Calculated properties

PBEsol ΔSCF on HSE06 geometries gives a Zr atom (bonded to 6 O at 2.12 to 2.29 Å; 2.1 Å from the defect's centre; 1.4 Å into the orthorhombic Hf0.5Zr0.5O2 from the interface) at an O vacancy (charge -1; spin moment 1 μB; at the interface) in a stack of (100)-oriented orthorhombic Hf0.5Zr0.5O2 on amorphous Al2O3 (remark: atoms' shifts narrowly missed their lab check; one small model of the interface; the alloy is an ordered stand-in; the mean of any spin-split line) a Zr 3d chemical shift relative to the same atom in the absence of the defect of -1.89 eV.
r2SCAN predicts that cleavage on the (11-20) plane of IrAl3 [P63/mmc] (Na3As-type structure, cut between atomic planes 2.13 Å apart, with Ir and Al outermost on both sides) has a decohesion stress at 1.05 Å opening without atomic relaxation of 16.8 GPa, a decohesion stress at 1.4 Å opening without atomic relaxation of 8.98 GPa, a decohesion stress at 1.9 Å opening without atomic relaxation of 3.94 GPa, a decohesion stress at 2.6 Å opening without atomic relaxation of 1.52 GPa and a decohesion stress at 3.6 Å opening without atomic relaxation of 0.45 GPa.
HSE06-D3(BJ)//r2SCAN+rVV10 predicts that the reaction In* + 3 F* + 2 iPrOH(g) → In vacancy + InF(OiPr)2(g) + 2 HF(g) at a top In atom (originally bonded to 3 O and 3 F) on fluorinated bixbyite In2O3(111), with 3.4 F per nm² (1.78 nm² cell) (remark: r2SCAN+rVV10 missed its lab check on which materials etch) has an overall reaction energy, normalised to the number of atoms removed of 6.59 eV.
LAK on r2SCAN geometries predicts that an O atom (bonded to 2 Ga and 1 Zn; 2.98 Å from the defect) at an O vacancy holding one H (charge +1; as H on metal; the missing O was bonded to 1 Ga and 3 Zn; nearest metals Ga at 1.8 Å, Zn at 2.0 Å, Zn at 2.5 Å, Zn at 2.7 Å and Ga at 3.2 Å) in amorphous gallium-zinc oxide (1:5 Ga:Zn) (remark: such values missed their lab check; a learned potential made the glass) has an oxygen-17 quadrupolar coupling C_Q of 4.54 MHz.
HSE06 on HSE06+D3(BJ) geometries predicts that an O atom (bonded to 4 Hf at 2.06 to 2.44 Å; 4.2 Å from the defect's centre; 4.0 Å into the amorphous HfO2 from the other interface) at an O vacancy (charge +2; 6.1 Å into the amorphous HfO2 from the interface) in a stack of amorphous HfO2/monolayer MoS2 stack (remark: one small model of the interface; includes a wider rearrangement of the stack) has a ground-state IAO charge of O of -0.75 e.
PBEsol ΔSCF on r2SCAN+rVV10 geometries gives a surface Co atom (bonded to 7 Si, and to I of the adsorbate; 0.6 Å below the adsorbate-free surface's top heavy atom) beside reacted TiI4 (split into I3Ti (on Co and Si) and I (on Co and Si)) on CoSi2(111) without adsorbates, its outer trilayer consisting of one Co plane between two Si planes (coverage 0.91 per nm²) (remark: its lab check passed, but had no case like this; its calibration, in a metal, may not carry over; other products may be lower) a BE(Co 2p3/2) relative to the Fermi edge with single-line experimental calibration of 778.41 eV.
ωB97M-V/SMD//B3LYP-D4 gives the reaction of H2O2 with Ti(OH)2F–OTi(OH)3 (model compound for TiO2) in water that cleaves the Ti–O linkage but not the reagent's O–O bond (3 further explicit waters, etchant at 1 mol/L, a path on which the metal first binds the new group) (remark: this method missed its lab check; includes the metal's uptake of water; the metal may hold too few waters; forms with a further bridge, which can be much lower, were left out) a ΔE_elec of TS4 (Ti–O cleavage) vs. separated reactants of -92.4 kJ mol⁻¹.
PBEsol predicts that the band of the rock of CH3 bonded to N (mixed with the antisymmetric N-C stretch of CH3 bonded to N; the 3rd highest in wavenumber of 3 such; 6 modes per cell) at the reacting site after the step N-H* + Hf(NMe2)4 → N-Hf(NMe2)3* + HNMe2 on β-Si3N4(10-10) with 4.5 NH2 and 4.5 NH per nm² (1.3 nm² cell) (remark: such values missed their lab check in r2SCAN+rVV10; the product may have lower forms) has an intensity-weighted centroid of the harmonic frequencies of 1037 cm-1.
PBEsol on r2SCAN+rVV10 geometries predicts that substitutional Sc on the Ti site at the 180° domain wall lying in the (100) plane of tetragonal BaTiO3 (with a and b clamped to SrTiO3, charge -1, defect at (0.5, 0.5, 0.5) of the non-polar parent's cell, one defect per 65 Å² of wall, wall moving held flat) (remark: not checked against measurements; uncorrected for its images' field, which can attract the wall) has an energy barrier for the domain wall to step through the defect in the easier direction of 0.165 eV, a harder-direction activation barrier for a domain-wall step across the defect of 0.165 eV, an overall activation energy for the domain wall to cross the defect, easier direction of 0.365 eV and an overall energy barrier for the domain wall to pass the defect, harder direction of 0.366 eV.
PBEsol gives wz-GaN with a cation-site Gd concentration of 33.3% ((0001) film at -2% biaxial strain, one quasi-random Ga32Gd16N48 cell, uniform polarization reversal through the layered hexagonal structure) a P_s along c (ΔP/2) of 117.4 μC cm⁻².
ωB97M-V on a saddle from the learned potential OrbMol-v2 predicts that Rh(Me-amd)(CO)2 + Br → Rh(CH3NC(CH3)NCH2)(CO)2 + HBr in the gas phase (Me-amd: N,N'-dimethylacetamidinate) (remark: not checked against measurements; DFT didn't confirm this saddle) has an electronic energy of the doublet transition state relative to the separated reactants of -23.5 kJ mol⁻¹.
LDA on rescaled PBEsol geometries predicts that the solute Co on the (100) surface of Cu [Fm-3m] (unreconstructed, with the step along [011], on the vicinal (9 -1 1) surface with terraces 11.4 Å wide, one Co per 7.6 Å of step, with Co in place of a top-layer Cu atom in the terrace's middle) has a local magnetic moment on Co of 1.4 μB.